Computed values

With r2SCAN meta-GGA, we obtain for LaNb3O8 (space group No. 38) a modulus of rigidity (G) of 75 GPa and a Young's modulus E of 199 GPa.

Calculations on Ca5SnBr4 (space group No. 87) with r2SCAN meta-GGA yield a modulus of rigidity (G) of 11 GPa and a Young's modulus E of 29 GPa.

Calculations on Y2ScCu15 (space group No. 191) with r2SCAN meta-GGA yield a modulus of rigidity (G) of 49 GPa and a Young's modulus E of 131 GPa.

Calculations on Ti7Pd9Sb9 (space group No. 5) with DFT (PBEsol) yield a modulus of rigidity (G) of 39 GPa and a Young's modulus E of 106 GPa.

Calculations on Ni2FeS3 (space group No. 193) with r2SCAN meta-GGA yield a modulus of rigidity (G) of 45 GPa and a Young's modulus E of 117 GPa.

Calculations on Zr3GeN (space group No. 63) with r2SCAN meta-GGA yield a modulus of rigidity (G) of 98 GPa and a Young's modulus E of 245 GPa.

With r2SCAN+rVV10, we obtain for AgAuSiSe3 (space group No. 14) a modulus of rigidity (G) of 8 GPa and a Young's modulus E of 21 GPa.

With r2SCAN+D4, we obtain for TiSe5 (space group No. 63) a modulus of rigidity (G) of 15 GPa and a Young's modulus E of 39 GPa.

With r2SCAN+rVV10, we obtain for WSe2 (space group No. 187) a modulus of rigidity (G) of 35 GPa and a Young's modulus E of 86 GPa. In experiments on WSe2 (P63/mmc), the Young's modulus is 258.6 GPa (monolayer).

Calculations on Zn2InPS2 (space group No. 44) with r2SCAN+rVV10 yield a modulus of rigidity (G) of 33 GPa and a Young's modulus E of 87 GPa.

Calculations on CuGa3P2S2 (space group No. 6) with r2SCAN meta-GGA yield a modulus of rigidity (G) of 47 GPa and a Young's modulus E of 119 GPa.

With r2SCAN+U, we obtain for NaFePtO4 (space group No. 26) a modulus of rigidity (G) of 75 GPa and a Young's modulus E of 194 GPa.

With r2SCAN meta-GGA, we obtain for CaHgTi2O6 (space group No. 26) a modulus of rigidity (G) of 71 GPa and a Young's modulus E of 182 GPa.

With r2SCAN+rVV10, we obtain for SrGeSF (space group No. 166) a modulus of rigidity (G) of 28 GPa and a Young's modulus E of 73 GPa.

With r2SCAN meta-GGA, we obtain for Ti2VW (space group No. 216) a modulus of rigidity (G) of 35 GPa and a Young's modulus E of 98 GPa.

Calculations on cubic Laves phase PrNi2 with r2SCAN meta-GGA yield a modulus of rigidity (G) of 38 GPa and a Young's modulus E of 102 GPa.